{"compound": "RbLi2I2Br", "space_group": "P-4m2", "method": "r2SCAN+rVV10", "density [g/cm3]": 3.69, "ΔE vs. competing phases [meV atom⁻¹]": 20, "cohesive energy Ec [eV per atom]": 3.00}
{"compound": "CmVO4", "space_group": "P21/c", "system": "temperature: 300", "method": "Boltzmann equation in r2SCAN+U", "remark": "without scattering by spins", "average lattice thermal conductivity at 300 K (r2SCAN+U) [W/(m·K)]": 2.13, "lowest directional κL at 300 K (r2SCAN+U, phonon BTE) [W/(m·K)]": 1.94, "r2SCAN+U Boltzmann-transport phonon thermal conductivity anisotropy factor (highest/lowest direction) at T = 300 K": 1.24}